orthorhombic CaMgGa3 (Cmcm) was studied in DFT-r2SCAN, where its size of the Mg NMR quadrupolar coupling CQ equals 6.68 MHz and its highest zero-field quadrupole resonance frequency of the Mg nuclei equals 1.95 MHz.
rhombohedral BaGe(IO3)6 (R3) was studied in DFT-r2SCAN, where its size of the Ge NMR quadrupolar coupling CQ equals 0.633 MHz and its highest zero-field quadrupole resonance frequency of the Ge nuclei equals 0.106 MHz.
hexagonal NaHgSb (P63mc) was studied in r²SCAN+rVV10, where its size of the Sb NMR quadrupolar coupling CQ equals 20.9 MHz and its highest zero-field quadrupole resonance frequency of the Sb nuclei equals 6.27 MHz.
Within r²SCAN+U, Sr2NiPaO6 (C2/m) is found to have a size of the Ni NMR quadrupolar coupling CQ of 10.7 MHz and a highest zero-field quadrupole resonance frequency of the Ni nuclei of 5.34 MHz.
Within DFT-r2SCAN, tetragonal NbPt9Cu2 (P4/mmm) is found to have a size of the Cu NMR quadrupolar coupling CQ of 2.52 MHz and a highest zero-field quadrupole resonance frequency of the Cu nuclei of 1.26 MHz.
monoclinic Sc2Hf2N3 (C2/m) was studied in DFT-r2SCAN, where its size of the Hf NMR quadrupolar coupling CQ equals 1385 MHz and its highest zero-field quadrupole resonance frequency of the Hf nuclei equals 297 MHz.
Ba3EuBr8 (I4/mmm) was studied in r²SCAN+rVV10, where its size of the Br NMR quadrupolar coupling CQ equals 17.4 MHz and its highest zero-field quadrupole resonance frequency of the Br nuclei equals 8.74 MHz.
Within r²SCAN+rVV10, Ba5ZnI4 (I4/m) is found to have a size of the I NMR quadrupolar coupling CQ of 44.4 MHz and a highest zero-field quadrupole resonance frequency of the I nuclei of 12.1 MHz.
Within r²SCAN+U, cubic Mg6CoO8 (Fm-3m) is found to have a size of the Co NMR quadrupolar coupling CQ of 158 MHz and a highest zero-field quadrupole resonance frequency of the Co nuclei of 33.9 MHz.
C13H10INO4 (P-1) was studied in r²SCAN+rVV10, where its size of the I NMR quadrupolar coupling CQ equals 1918 MHz and its highest zero-field quadrupole resonance frequency of the I nuclei equals 573 MHz.
Within DFT-r2SCAN, orthorhombic RbIn(SeO3)2 (Pnma) is found to have a size of the In NMR quadrupolar coupling CQ of 34.8 MHz and a highest zero-field quadrupole resonance frequency of the In nuclei of 5.41 MHz.
Within DFT-r2SCAN, rhombohedral La2Pd6Ge (R-3m) is found to have a size of the Pd NMR quadrupolar coupling CQ of 166 MHz, a highest zero-field quadrupole resonance frequency of the Pd nuclei of 45.6 MHz, a germanium electric field gradient (Vzz) of -5.63 ×10²¹ V/m², an EFG asymmetry (Ge) of 0.00, a size of the Ge NMR quadrupolar coupling CQ of 26.7 MHz and a highest zero-field quadrupole resonance frequency of the Ge nuclei of 4.44 MHz.